Simulation summary

Compound	Space group	Case	Theory	Remark	Result
trigonal AlCr2N4W	P3m1	-	DFT (PBEsol)	doubtful	volume 8.7 Å³ per atom
Co2CuPtAl4	P1	-0.8% uniaxial strain along [001]	r2SCAN meta-GGA	-	volume 12.8 Å³ per atom
Hf2S2Se4Zr	-	two-dimensional structure, +2% in-plane biaxial strain	DFT (PBE)	-	mean distance to the nearest neighbour 2.626 Å; height between the outermost atoms 3.166 Å; shortest distance from Hf to its first shell of neighbours 2.552 Å; longest distance from Hf to its first shell of neighbours 2.726 Å
rutile O2Sn	P4_2/mnm	(110) plane strained biaxially by -1.2%	PET-MAD-S 1.6 (machine-learned potential)	-	energy relative to the unstrained cell 6.214 meV/atom; mean in-plane stress, positive in tension -6.947 GPa